compound	system	theory	remark	result
tetragonal α-cristobalite SiO$_{2}$(101) slab covered by 2.4 OSi(CH3)3 and 2.4 OH per nm²	etch step (*O)Si(CH3)3 + HBr(g) → (*O)SiBr(CH3)2 + CH4(g) (HBr replacing CH3), lateral cell area of 1.63 nm²	transition-state theory on r²SCAN+rVV10	this method missed its lab check on barriers	log10(rate/s⁻¹) per free site, from the gas at 1 Torr and 25 °C -16.0; log10(rate/s⁻¹) per free site, from the gas at 1 Torr and 250 °C -8.1; log10(rate/s⁻¹) per free site, from the gas at 1 Torr and 600 °C -3.8; lg(k/s⁻¹) at 25 °C, reactant already adsorbed -11.0; lg(k/s⁻¹) at 250 °C, reactant already adsorbed -0.9; lg(k/s⁻¹) at 600 °C, reactant already adsorbed 4.4
F-Si(100) surface (2×1, 1 F on each dimer atom)	etch step (*Si)2SiF2 + H2O(g) → (*Si)SiF2(OH) + *SiH (H2O breaking the Si-Si back bond; once the site has reacted with 1 F2), periodic slab with a lateral area of 1.18 nm²	transition-state theory on HSE06-D3(BJ)//r²SCAN+rVV10 with a ωB97M-V cluster correction	r2SCAN+rVV10 missed its lab check on barriers	log10(r/s⁻¹) for barrier crossing per vacant site from the gas at 1 Torr and 25 °C -8.9; log10(r/s⁻¹) for barrier crossing per vacant site from the gas at 1 Torr and 250 °C -4.4; log10(r/s⁻¹) for barrier crossing per vacant site from the gas at 1 Torr and 600 °C -1.9; log10 of the rate constant in s⁻¹ for passage from the adsorbed state through the TS at 25 °C -6.4; log10 of the rate constant in s⁻¹ for passage from the adsorbed state through the TS at 250 °C 1.3; log10 of the rate constant in s⁻¹ for passage from the adsorbed state through the TS at 600 °C 5.3